Calculated properties

formula & space group & system & theory & remark & result \\
\hline
polar orthorhombic (Pca21) Hf0.5Zr0.5O2 with Ti on 6.25% of the cation sites & - & (111) film at +3% biaxial strain, one quasi-random Hf15Zr15Ti2O64 cell, uniform polarization reversal with oxygen crossing the cation planes, through Pbcm & r2SCAN+rVV10 & - & volume per cation at the transition state 33.82 Å3; calculated energy gap (at the transition state) 3.37 eV \\
OH-covered monoclinic HfO$_2$(-111) (2.3 terminal OH nm⁻², 2.3 bridging OH nm⁻²) & - & loss peak (mostly the bend of OH bonded to two Hf) in the infrared difference spectrum (after less before, reacting groups only, field normal to the surface, 20 cm-1 line width) of the step O-H* + HfI4 → O-HfI3* + HI, 1.3 nm² cell & r2SCAN+rVV10 & not checked against measurements; the product may have lower forms & integrated IR intensity of a single line as high as the loss peak, per cell 1.3 km/mol \\
reaction MoBr$_4$* + SiCl$_3$* → MoBr$_3$* + SiBrCl$_3$* on the Si-terminated tetragonal MoSi$_2$(112) surface & - & - & rev-vdW-DF2 & this method puts whole depositions too far uphill & reaction energy with each species adsorbed separately -0.51 eV \\
CH3C(CH3)NC(CH3)O adsorbed on Cu(111) & - & - & detailed balance with unit sticking on rev-vdW-DF2 & this method missed its lab check on binding energies & common logarithm of the desorption rate coefficient k$_{des}$ in s⁻¹ at 200 °C 11.4; common logarithm of the desorption rate coefficient k$_{des}$ in s⁻¹ at 300 °C 12.8; common logarithm of the desorption rate coefficient k$_{des}$ in s⁻¹ at 400 °C 13.8 \\
antipolar Pbca phase of HfO$_2$ with In substituted on 6.25% of the cation sites and 1.56% of the O sites vacant for charge compensation & - & stress-free, one quasi-random Hf30In2O63 cell & r2SCAN & not checked against measurements & minimum pseudocubic lattice parameter 5.022 Å; intermediate pseudo-cubic cell parameter 5.066 Å; longest pseudocubic lattice parameter 5.237 Å \\
gaseous CpH & - & 10 Pa in 100 Pa of N2 & unimolecular rate theory on r2SCAN-D4//PBE0-D3(BJ) & the same calculation in ωB97M-V missed its lab check on main-group rates; faster routes may be missing & lg(k$_{upper}$ / s⁻¹) at 100 °C, one-step unimolecular decomposition, sum over channels -28.3; lg(k$_{upper}$ / s⁻¹) at 200 °C, one-step unimolecular decomposition, sum over channels -18.7; lg(k$_{upper}$ / s⁻¹) at 300 °C, one-step unimolecular decomposition, sum over channels -12.4; lg(k$_{upper}$ / s⁻¹) at 400 °C, one-step unimolecular decomposition, sum over channels -8.0; lower-limit temperature for total one-step unimolecular decomposition at 0.01 s⁻¹ 610 °C \\
reaction SnOF$_2$(g) + e⁻ → SnOF⁺(g) + F(g) + 2e⁻ & - & - & B2GP-PLYP-D3(BJ)//ωB97X-D3(BJ) & not checked against measurements; a ground state's spin is unsure & reaction threshold energy from thermochemistry at 0 K 13.71 eV \\
InGaZnO4 & P2/m & N on O's site next to Sn on Ga's site, Ga and Zn ordered in rows, charge 0, on the O site with 2 Ga at 1.88 to 2.15 Å and 2 Zn at 1.97 Å, atom: N with 1 Ga at 1.88 Å, 2 Zn at 1.95 to 1.96 Å and 1 Sn at 2.06 Å, part of the defect & r2SCAN & - & N Bader charge q (ground state) -1.55 e \\
reaction of H$_2$O$_2$ with Ge(GeH$_3$)$_4$ in water to give H$_2$O and Ge(GeH$_3$)$_3$(OGeH$_3$) & - & undissociated molecules at 1 mol/L in pure water, no explicit solvent & PBE0-D3(BJ)/SMD//B3LYP-D4 & checked against only a few measurements & Gibbs free energy of reaction at 25 °C -312.3 kJ mol⁻¹ \\
bulk InAs (F-43m) in which Te substitutes for 6.25% of the As (N_Te = 1.1×10²¹ cm⁻³) & - & periodic array of neutral dopants, at the undoped r2SCAN+rVV10 lattice, no spin-orbit coupling & TASK on r2SCAN geometries & not checked against measurements & relative band velocity at E$_F$ (doped/undoped, with the dopant-array band-folding correction) 1; retained spectral weight (unfolded band, Fermi surface) 98 %; contribution of tellurium orbitals to the band on the Fermi surface (FS) 3.1 %; site-projected band weight at the Fermi surface (replaced atom, before doping) 3.1 % \\
hydrogenated amorphous carbon (a-C:H) with 36% H (modelled as C96H54) & - & one Kr atom, at one cell's lowest site, centred 2.89 Å from the nearest atom of the undisturbed glass, closest contact Kr to H 2.90 Å & PBE0-D3(BJ) on r2SCAN+rVV10 geometries & not checked against measurements; the glass is a bond-switching model & solution energy E$_{sol}$ (gas-phase reference, negative = bound) -0.36 eV \\
In-Ga-Zn oxide (amorphous, 2:1:1 metal atomic ratio) & - & Ga atom (bonded to 4 O; 2.61 Å from the defect) at an O vacancy holding two H (charge 0; as two H on metals; the missing O was bonded to 2 Ga and 1 Zn; nearest metals Ga at 1.9 Å, Zn at 1.9 Å, Ga at 2.2 Å, Ga at 2.8 Å and In at 3.6 Å) & r2SCAN & not checked against measurements; a learned potential made the glass; includes a lasting rearrangement of the glass; with the core hole its sign may differ & Ga 1s BE shift (initial state only) vs. mean Ga BE of the defect-free film -0.16 eV; initial-state contribution to the Ga 1s binding energy shift, referenced to the same atom with no defect present -0.19 eV \\
gas-phase dissociative ionization e⁻ + TeMe(vinyl) → Te(vinyl) + CH3⁺ + 2 e⁻ & - & - & PBE0-D3(BJ)//ωB97X-D3(BJ) & not checked against measurements & reaction threshold energy from thermochemistry at 0 K 12.20 eV \\
Pd2Si & P-62m & free-standing 0.9 nm thick (0001) film, 5 atomic layers, both faces Pd/Si-terminated and cut 1.75 Å above the next Pd/Si layer, 300 K, current along [1-100] & RPBE on rescaled r2SCAN geometries & not checked against measurements & width-normalized ballistic conductance at ΔE$_F$ = -0.2 eV 4.66 G₀/nm; width-normalized ballistic conductance at ΔE$_F$ = -0.1 eV 3.30 G₀/nm; width-normalized ballistic conductance at ΔE$_F$ = +0.1 eV 4.53 G₀/nm; width-normalized ballistic conductance at ΔE$_F$ = +0.2 eV 5.17 G₀/nm \\
the gas-phase dissociative ionization e⁻ + HfF(NH2) → HfF + NH2⁺ + 2 e⁻ & - & - & PBE0-D3(BJ)//ωB97X-D3(BJ) & not checked against measurements; the spin-orbit correction may lower a closed shell slightly too much & reaction threshold energy from thermochemistry at 0 K 15.42 eV \\
Co(tmeda)(C2H4) adsorbed on Co(0001) & - & tmeda: tetramethylethylenediamine & rev-vdW-DF2 & this method missed its lab check & formation energy ΔE$_f$ with respect to solid cobalt and gaseous CH$_4$, NH$_3$ and H$_2$ 6.26 eV \\
Rh-doped Ir(111) (one substitutional dopant, site 4.4 Å below the surface) & - & - & BEEF-vdW on rescaled rev-vdW-DF2 geometries & the same calculation in rev-vdW-DF2 missed its lab check on pure metals & reaction energy ΔE for host + Rh(s) → Rh-substituted host + Ir(s) -0.07 eV \\
Ta(110) with Zr in a quarter of its top layer & - & - & PBEsol & the added element's arrangement is assumed & work function φ 4.61 eV \\
clean CoSi$_2$(111) surface with Si–Co–Si trilayer termination & - & Si atom (in C6H16NSi; bonded to 2 H and N, and to Co and Si of the surface) of reacted SiH3(NiPr2) (split into C6H16NSi (on Co and Si) and H (on Co and Si)), coverage 0.91 per nm² & RPBE ΔSCF on r2SCAN+rVV10 geometries & not checked against measurements; other products may be lower & chemical shift of the silicon 2p3/2 binding energy relative to silicon bound to 3 H and N in SiH$_3$(NiPr$_2$) vapour, after adding the work function that the surface has before adsorption -1.41 eV \\
RuAl (ruthenium aluminide) & Pm-3m, No. 221 & V_Al at the (112) APB, with a shift of 1/2[11-1], after sliding sideways from the ideal structure & r2SCAN & this method probably overstates the magnetism & relaxation volume far from the fault -4.5 Å3 \\
reaction AlH3(N(CH3)3)* → AlH3* + N(CH3)3* on Al/Ni-terminated NiAl(110) precovered with 1.8 (Cp) per nm² & - & 1.64 nm² cell & harmonic transition-state theory on optB88-vdW//rev-vdW-DF2 & the same calculation in rev-vdW-DF2 missed its lab check on clean surfaces' barriers; only an estimate, as no saddle converged; may be too fast, as any rise to the separated fragments isn't counted & log₁₀ of the forward rate constant k$_f$ (s⁻¹) at 200 °C 6.8; log₁₀ of the forward rate constant k$_f$ (s⁻¹) at 300 °C 8.1; log₁₀ of the forward rate constant k$_f$ (s⁻¹) at 400 °C 9.0; log10 of the probability of reaction per impinging gas molecule at 300 °C, provided the layer does not block it 0.0 \\
α-quartz SiO$_2$(0001) (9.7 geminal silanols per nm²) with adsorbed CF & - & coverage 0.70 per nm², reacted: CHOF (with OH from the surface, on Si) & ωB97M-V//r2SCAN+rVV10 & the same calculation in r2SCAN+rVV10 missed its lab check; other products may be lower & reactive adsorption energy from the gas (negative if exothermic) -1.49 eV \\
oxygen vacancy in amorphous In$_2$O$_3$ & - & 180-atom sample no. 1, Fermi level at the conduction band minimum, against ½O2 & DD-PBE0 & a learned potential made the glass; not checked against measurements & formation energy at the most stable site in charge state +2 1.55 eV; formation energy at the most stable site in charge state 0 2.34 eV \\
H-containing amorphous SiBCN (8 at.% H, simulated as Si$_{28}$B$_{24}$N$_{54}$C$_8$H$_{10}$) & - & reaction Si-C + H2 → Si-H + H-C of one molecule with one Si-C bond, at one 1.77 Å bond picked for a low transition state and for a low product, with the attacked Si bonded to 2 N and 1 C, and the leaving C to 1 B and 2 Si at angles of 110° and 117° to the bond & PBE0-D3(BJ) on r2SCAN+rVV10 geometries & the glass is a bond-switching model; this glass's gap and easiest reactions may be those of defects & calculated E$_g$(Γ) before the molecule arrives 4.09 eV; calculated cell bandgap at the Γ point with the molecule adjacent, prior to reaction 4.08 eV \\